Computed values

We ran transition-state theory on HSE06-D3(BJ)//r2SCAN+rVV10 on the etch step (*Ge)2(*SiF)GeF + HF(g) → (*Ge)2GeF2 + *SiHF (HF breaking the Ge-Si dimer bond) on Si0.5Ge0.5(100)-(2×1), with one F on each dimer atom (1.22 nm² cell) (remark: r2SCAN+rVV10 missed its lab check on barriers; one random arrangement of the alloy) and found that its log10 of the rate of crossing the barrier in s⁻¹ (from the gas at 1 Torr, per free site, 25 °C) is -17.7, its log10 of the rate of crossing the barrier in s⁻¹ (from the gas at 1 Torr, per free site, 250 °C) is -8.8, its log10 of the rate of crossing the barrier in s⁻¹ (from the gas at 1 Torr, per free site, 600 °C) is -3.9, its log10 of the rate constant of crossing the barrier in s⁻¹ (from the adsorbed state, 25 °C) is -12.5, its log10 of the rate constant of crossing the barrier in s⁻¹ (from the adsorbed state, 250 °C) is -1.5 and its log10 of the rate constant of crossing the barrier in s⁻¹ (from the adsorbed state, 600 °C) is 4.3.

We ran transition-state theory on rev-vdW-DF2//r2SCAN+rVV10 on the etch step *Ga + *OH + HF(g) → *Ga-F + H2O(g) (HF turning OH into H2O, with its F going to Ga) on amorphous InGaZnO4 with 6.9 OH per nm² (1.16 nm² cell) (remark: not checked against measurements; one patch of a glass that a learned potential made; the barrier may be largely the molecule's release from another site; the products lie above the transition state; the surface is metastable, as it has a lower form) and found that its log10 of the rate of crossing the barrier in s⁻¹ (from the gas at 1 Torr, per free site, 600 °C) is 4.3, its log10 of the rate constant of crossing the barrier in s⁻¹ (from the adsorbed state, 25 °C) is 6.7, its log10 of the rate constant of crossing the barrier in s⁻¹ (from the adsorbed state, 250 °C) is 8.9 and its log10 of the rate constant of crossing the barrier in s⁻¹ (from the adsorbed state, 600 °C) is 10.1.